Simulation summary

amorphous SiO2 with 4.1 OH per nm², MoO2Cl2 adsorbed on a full inhibitor layer of (dimethylamino)dimethyl(3,3,3-trifluoropropyl)silane (bound by SiMe2(C2H4CF3)(NMe2) + H* → SiC5H10F3* + C2H7N; 2.1 per nm²), 1.45 nm² cell / HSE06-D3(BJ)//r²SCAN+rVV10 (remark: not checked against measurements; one patch of a glass that a learned potential made; the slab has a lower form) / energy change on adsorption of the intact molecule (negative if bound) -0.55 eV
Si0.5Ge0.5(100) surface with each dimer's Si bearing OH and its Ge bearing H, on alternate sides of the dimer row, HfCl4 adsorbed, 1.22 nm² surface unit cell / optB88-vdW//r²SCAN+rVV10 (remark: not checked against measurements; one random arrangement of the alloy) / energy change on adsorption of the intact molecule (negative if bound) -1.22 eV
W(110) (clean surface), tris(tert-butoxy)(hydroxy)silane adsorbed on a full inhibitor layer of (dimethylamino)trimethylsilane (bound by SiMe3(NMe2) → SiC5H14N* + ½ H2; 2.0 per nm²), 1.48 nm² surface unit cell / optB88-vdW//r²SCAN+rVV10 (remark: not checked against measurements) / energy change on adsorption of the intact molecule (negative if bound) -1.13 eV
Ru(0001) (clean surface), bis(ethylcyclopentadienyl)ruthenium adsorbed on a full inhibitor layer of imidazole (bound by imidazole → C3H3N2* + ½ H2; 4.4 per nm²), less one molecule per cell,, 1.57 nm² surface unit cell / rev-vdW-DF2//r²SCAN+rVV10 (remark: not checked against measurements) / energy change on adsorption of the intact molecule (negative if bound) -0.80 eV
amorphous HfO2 film surface with an areal OH density of 6.7/nm², tetraisopropoxohafnium adsorbed on a full inhibitor layer of aniline (bound by aniline + OH* → C6H6N* + H2O; 4.2 per nm²), less one molecule per cell,, 1.19 nm² surface unit cell / r²SCAN+rVV10 (remark: not checked against measurements; crowded by its periodic images; one patch of a glass that a learned potential made) / energy change on adsorption of the intact molecule (negative if bound) -1.09 eV
TiN(100) (clean surface), MoCl5 adsorbed on a full inhibitor layer of isopropanol (bound by iPrOH → C3H7O* + ½ H2; 5.0 per nm²), 1.78 nm² surface unit cell / r²SCAN+rVV10 (remark: not checked against measurements; the adsorbed precursor is ionized, so this holds only at about one per cell) / energy change on adsorption of the intact molecule (negative if bound) -2.15 eV
amorphous MoO3 with 4.1 OH per nm² (a model of molybdenum's native oxide), carrying the product of Ru(cymene)(chd) → Ru(cymene)* + chd, H2 adsorbed, 1.46 nm² surface unit cell / rev-vdW-DF2//r²SCAN+rVV10 (remark: not checked against measurements; includes a rearrangement of the surface; one patch of a glass that a learned potential made; the precursor's own reaction is doubtful) / energy change on adsorption of the intact molecule (negative if bound) -0.26 eV
β-Si3N4(0001) with 6.0 OH and 6.0 NH per nm², carrying the product of O-H* + Ru(cymene)(chd) → O-Ru(cymene)(chd·H)*, H2 adsorbed, 1.50 nm² surface unit cell / r²SCAN+rVV10 (remark: not checked against measurements; the slab has a lower form) / energy change on adsorption of the intact molecule (negative if bound) -0.09 eV
amorphous WO3, OH coverage 4.1 nm⁻² (native WOx model), MoCl5 adsorbed on a full inhibitor layer of ethanol (bound by EtOH + OH* → C2H5O* + H2O; 3.4 per nm²), 1.46 nm² surface unit cell / r²SCAN+rVV10 (remark: not checked against measurements; one patch of a glass that a learned potential made) / energy change on adsorption of the intact molecule (negative if bound) -1.08 eV
Pt(111) (clean surface), tetraisopropoxohafnium adsorbed, 1.67 nm² surface unit cell / optB88-vdW//r²SCAN+rVV10 (remark: not checked against measurements; its electronic state is in doubt) / energy change on adsorption of the intact molecule (negative if bound) -2.58 eV
amorphous Al2O3 with 7.2 OH per nm², H2 adsorbed on a full inhibitor layer of trimethoxy(phenyl)silane (bound by SiPh(OMe)3 + H* → SiC8H11O2* + CH4O; 1.8 per nm²), 1.11 nm² cell / HSE06-D3(BJ)//r²SCAN+rVV10 (remark: r2SCAN+rVV10 missed its lab check on layers' densities and losses; one patch of a glass that a learned potential made; the slab has a lower form) / energy change on adsorption of the intact molecule (negative if bound) -0.10 eV
Mo(110) (clean surface), (tert-butylimido)tris(dimethylamido)tantalum adsorbed on a full inhibitor layer of butanethiol (bound by BuSH → C4H9S* + ½ H2; 5.9 per nm²), 1.54 nm² surface unit cell / optB88-vdW//r²SCAN+rVV10 (remark: not checked against measurements) / energy change on adsorption of the intact molecule (negative if bound) -0.85 eV
bare Co(0001), bis(tert-butylimido)bis(dimethylamido)molybdenum adsorbed, 1.47 nm² cell / optB88-vdW//r²SCAN+rVV10 (remark: not checked against measurements) / energy change on adsorption of the intact molecule (negative if bound) -2.33 eV
Cu(111) (clean surface), (tert-butylimido)tris(dimethylamido)tantalum adsorbed on a full inhibitor layer of aniline (bound by aniline → C6H6N* + ½ H2; 5.4 per nm²), 1.48 nm² surface unit cell / rev-vdW-DF2//r²SCAN+rVV10 (remark: not checked against measurements) / energy change on adsorption of the intact molecule (negative if bound) -0.62 eV